DFT results

At the GGA-PBEsol level, aluminum gallium niobium oxide (AlGaNb₂O₈) (space group Cm, monoclinic) shows an energy of mixing from GaNbO4 and AlNbO4 in the C2/m structure of 4.620 meV/atom.